Calculated properties

HSE06 predicts that Be4MgSe5 (I-4, No. 82) has a calculated minimum direct band gap of 4.07 eV.
HSE06 gives hydrogen bromide (Pnma, No. 62) a calculated minimum direct band gap of 5.96 eV.
r²SCAN gives Ta4MgO11 (110) (C2, No. 5) a surface formation energy of 1.2 J/m^2.
r²SCAN predicts that InAuZr (F-43m, No. 216) has a calculated electronic band gap of 0.6 eV.
G0W0@HSE06 with spin-orbit coupling predicts that hexagonal BaZrSe3 (P63/mmc) has an E_inv (G0W0, negative for inverted bands) of 0.25 eV and a G0W0 class margin of 0.25 eV.
G0W0 with spin-orbit coupling gives magnesium selenate (Cmcm, No. 63) a calculated electronic band gap of 7.0 eV.
r²SCAN gives Hg2As3P (110) (C2, No. 5) (remark: may be polar) a surface formation energy of 0.5 J/m^2.
r²SCAN predicts that MoTiC2 (R-3m, No. 166) has a modulus of rigidity of 219 GPa and a Young's modulus E of 531 GPa.
r²SCAN predicts that InSc2S4 (40-1) (C2/m, No. 12) has a surface formation energy of 0.4 J/m^2.
G0W0@r2SCAN gives Cd3Mg2Se5 (I-4m2, No. 119) a calculated target G0W0 bandgap for the scissors-shifted spectrum of 2.68 eV and a calculated G₀W₀ quasiparticle band gap of 2.68 eV.
r²SCAN predicts that Zn2SiS2 (R3m) has a modulus of rigidity of 41 GPa and a Young's modulus E of 105 GPa.
r²SCAN gives ReZr8 (0001) (R-3, No. 148) a workfunction of 3.0 eV.
r²SCAN gives TiVFe4Ge2 (R-3m) a largest atomic magnetic moment of 1.79 Bohr magnetons, a magnetic polarization J of 0.00 T, a magnitude of the spin polarisation P at the Fermi energy of 0.00 % and a FM stabilisation energy against the most favourable competing order of -73 meV per magnetic atom.
r²SCAN gives dinickel boride (100) (Fm-3m, No. 225) (no spin) a workfunction of 5.4 eV.
HSE06 predicts that BeZn4S5 (I-4m2, No. 119) has a calculated minimum direct band gap of 3.67 eV, a mass density of 3.81 g/cc and an energy relative to competing phases of 27 meV/atom.
Boltzmann equation in PET-MAD, on a structure that the potential relaxed and DFT didn't gives KCdInTe3 (Cc) (temperature: 300) a relative coherence contribution to the lattice thermal conductivity at 300 K (BTE, machine-learned potential) of 40.03 %, a four-phonon scattering rate normalized to the total rate for heat-carrying phonons at 300 K (BTE with MLP force constants) of 14.9 %, a phonon mean free path at 50% cumulative lattice thermal conductivity at 300 K (BTE, machine-learning potential) of 14.7 nm, a κ_L along a at 300 K (MLIP, BTE) of 0.40 W/m·K, a lattice contribution to the thermal conductivity along b at 300 K (Boltzmann transport, ML interatomic potential) of 0.42 W/m·K and a c-axis lattice thermal conductivity at 300 K from the Boltzmann transport equation with a machine-learned potential of 0.19 W/m·K.
r²SCAN predicts that Be5CO5 (110) (Pmn21, No. 31) has a surface formation energy of 2.1 J/m^2.
Boltzmann equation in r2SCAN+U predicts that Ni14Mg15O32 (R32, No. 155) (temperature: 300) (remark: without scattering by spins) has a κ_l,avg (300 K, phonon BTE, r2SCAN+U) of 9.51 W/m·K, a r2SCAN+U BTE phonon thermal conductivity κ_ph in the direction of poorest heat conduction at 300 K of 9.25 W/m·K and a lattice thermal conductivity anisotropy κ_max/κ_min at 300 K (r2SCAN+U, BTE) of 1.08.
r²SCAN predicts that BeFe2TiSi2 (C2/m, No. 12) has a bulk modulus of 147 GPa.
LDA gives Rh9La3SiB5 (P-62m, No. 189) a formation energy of -0.7 eV/atom.
r2SCAN+rVV10 predicts that Li2Cu8B19C22N19I10 (P1) has a formation energy of -0.7 eV/atom.
a photodiode's simulation (drift-diffusion, with HSE06's gap and AMSET on r2SCAN's bands) predicts that β-cadmium diphosphide (P43212, No. 96) has a bandwidth-efficiency product (BEP) of 0.00 GHz and a quantum efficiency at a wavelength of 670 nm of 0.00 %.
Boltzmann equation in r2SCAN, with Ga's mass set to 27 predicts that AlGaF6 (R-3, No. 148) (temperature: 300, grain: 20, mass of: Ga, mass: 27.0) has a κ_l,avg (T = 300 K, grain size 20 nm, BTE/r2SCAN, mass of one species altered) of 7.84 W/m·K.
r2SCAN+rVV10 gives cinnabar-type mercury selenide (11-20) (P3121, No. 152) a surface formation energy of 0.4 J/m^2.
r2SCAN+rVV10 gives Cd2MgAs2 (112) (I41/acd, No. 142) a surface formation energy of 0.6 J/m^2.
r2SCAN+rVV10 gives Cs4Te2Se3S (1-20) (P1, No. 1) a surface formation energy of 0.3 J/m^2.
r2SCAN+U predicts that vanadyl phosphate (C2, No. 5) has a total magnetic moment per atom of 0.0 Bohr magnetons per atom.
HSE06 with spin-orbit coupling where it matters, over all directions gives Ga3ZnON3 (P3m1, No. 156) an electron effective mass of 0.22 m0.
HSE06 gives Be2ZnHgTe4 (I-4, No. 82) a calculated minimum direct band gap of 2.23 eV and a calculated energy gap including spin-orbit interaction of 1.84 eV.
r²SCAN predicts that MnAgSe2 (P3m1, No. 156) has a volume of 22 A^3/atom.
Meep, on r2SCAN with the gap of HSE06 gives Nb2TiHfO6N2 (P-1, No. 2) a flat-lens zone efficiency at λ = 532 nm of 71 %.
Boltzmann transport at a constant relaxation time (r2SCAN's bands fitted to HSE06's, with spin-orbit coupling) predicts that RhScSe3 (R3c, No. 161) (temperature: 600, bands: hse06) has a Seebeck coefficient S at 600 K and zero doping of -67 μV K⁻¹.